Computed values

1. the reactant complex of the gas-phase reaction CoCp(CO) + Si(OH)3(Si(OH)3) → Co(Si(OH)3)2Cp(CO), triplet; second reactant: a molecular model of an oxygen vacancy, which is an Si-Si bond; surface modeled: silica: PBE0-D3(BJ)//ωB97X-D3(BJ) (remark: not checked against measurements) enthalpy at 298 K relative to the separated reactants -46.8 kJ/mol
2. single gas-phase pair of neutral Lu atoms, different orbitals for different spins, lowest state found: scalar-relativistic PBE0 (remark: unlike r2SCAN's) net number of unpaired spins (1.2 Å apart) 4, net number of unpaired spins (1.8 Å apart) 0.00, net number of unpaired spins (2 Å apart) 2, net number of unpaired spins (2.2 Å apart) 4
3. monoclinic ZrO2, (Sc_Zr + Nb_Zr) complex, charge state 0: DFT-r2SCAN Bader charge of O (one atom 2.9 Å from the defect's centre, the higher in value of 2 sorts there) -1.29 e, Bader charge of O (one atom 3.0 Å from the defect's centre) -1.33 e, Bader charge of Zr (one atom 3.2 Å from the defect's centre) 2.66 e, Bader charge of O (one atom 3.2 Å from the defect's centre) -1.31 e, Bader charge of O (one atom 3.6 Å from the defect's centre) -1.31 e, Bader charge of O (one atom 3.8 Å from the defect's centre) -1.35 e
4. borophosphosilicate glass with three B and two P to 14 Si (modelled as Si28B6P4O75), reaction Si-O + HBr → Si-Br + H-O of one molecule with one Si-O bond, at one 1.62 Å bond picked for a low transition state, with the attacked Si bonded to 4 O, and the leaving O to 1 B and 1 Si at an angle of 123° to the bond, with the molecule beside it, before it reacts: r2SCAN+rVV10 (remark: the glass is a bond-switching model) distance from the attacked Si to the leaving O 1.63 Å, distance from the attacked Si to the molecule's Br 3.58 Å, distance from the molecule's Br to the transferred H 1.43 Å, distance from the leaving O to the transferred H 2.06 Å